Computed values

When monoclinic FeCa2N2 (C2/m) is calculated with GGA-PBEsol (remark: not the ground state), the a is 10.68 Å, the b lattice parameter is 4.908 Å, the unit-cell edge length c is 6.566 Å, the density is 3.695 g/cm³, the average distance from each atom to its closest neighbor is 2.028 Å and the lattice parameter β (conventional cell) is 121.1 degrees.
When a (100)-oriented tetragonal Fe4DySi2 surface (P42/mnm) (thickness t = 10.4 Å) is calculated with GGA-PBEsol, the surface energy is 2.36 J m⁻².
We ran PBEsol+SOC on a (100)-oriented tetragonal Ni2NpGe2 surface (I4/mmm) (thickness t = 4.0 Å) (remark: not the ground state) and found that its total magnetic moment per atom is 0.70 μB/atom.
We ran GGA-PBEsol on a (11-20)-oriented rhombohedral MoZrTi2C4 surface (R3m) (thickness t = 7.8 Å) and found that its density of electronic states g(E) within roughly 0.2 eV on either side of the Fermi level is 0.379 states/eV per atom.
When a neutral Ni vacancy (4-fold site) in IrNi3Ge2 (Pmc21) (24-atom cell) is calculated with GGA-PBEsol, the density of electronic states g(E) within roughly 0.4 eV on either side of the Fermi level is 0.460 states/eV per atom.
When Mo on the Ti site in L12 Al3Ti (Pm-3m) (1 out of 8) is calculated with HSE (remark: doubtful), the substitution energy is 1.33 eV.
When the (10-10) surface of MgScGa (P-62m) (12.0 Å film) is calculated with MACE-MPA-0 (machine-learned potential), the surface energy is 1.29 J m⁻².
We ran GGA-PBEsol on the (100) surface of TaMoSi (Pnma) (10.2 Å film) and found that its surface energy is 3.33 J m⁻².